Relaxed structures from a DFT study of the reaction F* + H* → HF(g) (recombinative desorption) at two neighbouring top atoms (Ge-F and Ge-H) on otherwise H-covered Si(111)

They can include metastable forms and reference structures, such as a clean host or a free molecule. Learned potentials proposed many of the starting structures, and made any amorphous part.

A slab (FGe2H17Si70), relaxed in r2SCAN+rVV10 with the first 27 atoms held:
90
Lattice="11.5311 0 0 -5.7655 9.9862 0 0 0 27.5" pbc="T T F"
H 0 0 6
H 3.844 0 6
H 7.687 0 6
H -1.922 3.329 6
H 1.922 3.329 6
H 5.765 3.329 6
H -3.844 6.657 6
H 0 6.657 6
H 3.844 6.657 6
Si 0 0 7.49
Si 3.844 0 7.49
Si 7.687 0 7.49
Si -1.922 3.329 7.49
Si 1.922 3.329 7.49
Si 5.765 3.329 7.49
Si -3.844 6.657 7.49
Si 0 6.657 7.49
Si 3.844 6.657 7.49
Si 0 2.219 8.275
Si 3.844 2.219 8.275
Si 7.687 2.219 8.275
Si -1.922 5.548 8.275
Si 1.922 5.548 8.275
Si 5.766 5.548 8.275
Si -3.844 8.877 8.275
Si 0 8.877 8.275
Si 3.844 8.877 8.275
Si 0 2.219 10.625
Si 3.844 2.219 10.625
Si 7.688 2.219 10.625
Si -1.921 5.547 10.625
Si 1.922 5.548 10.625
Si 5.766 5.547 10.623
Si -3.843 8.877 10.621
Si 0.001 8.877 10.624
Si 3.843 8.877 10.625
Si 1.923 1.108 11.408
Si 5.767 1.109 11.411
Si 9.61 1.109 11.413
Si 0.001 4.438 11.414
Si 3.845 4.438 11.411
Si 7.688 4.438 11.409
Si -1.922 7.767 11.406
Si 1.923 7.766 11.413
Si 5.767 7.767 11.404
Si 1.923 1.104 13.76
Si 5.767 1.108 13.764
Si 9.611 1.108 13.767
Si 0 4.436 13.769
Si 3.847 4.437 13.764
Si 7.688 4.438 13.762
Si -1.925 7.768 13.757
Si 1.923 7.767 13.767
Si 5.771 7.768 13.755
Si 1.926 3.323 14.545
Si -3.842 6.656 14.549
Si -0.004 6.66 14.544
Si 3.851 6.659 14.543
Si 7.689 0 14.554
Si 5.768 3.327 14.551
Si 9.608 3.328 14.553
Si -5.764 9.983 14.551
Si -1.92 9.985 14.551
Si 1.946 3.284 16.894
Si 5.768 3.327 16.902
Si 9.589 3.34 16.903
Si -3.843 6.656 16.901
Si -0.046 6.682 16.896
Si 3.894 6.682 16.894
Si -1.92 9.984 16.903
Si 1.925 9.984 16.906
Si 5.768 9.959 16.901
Ge 1.927 5.551 17.592
Ge -0.007 2.209 17.697
Si 3.862 2.208 17.675
Si 7.684 2.218 17.669
Si -1.936 5.548 17.676
Si 5.781 5.542 17.674
Si -3.839 8.869 17.669
Si -0.001 8.886 17.675
Si 3.848 8.881 17.676
H 0 2.207 19.234
H 3.855 2.207 19.169
H 7.686 2.22 19.164
H 5.779 5.548 19.168
H -1.933 5.552 19.169
H -3.84 8.869 19.163
H -0.007 8.88 19.168
H 3.855 8.876 19.17
F 1.925 5.551 19.36
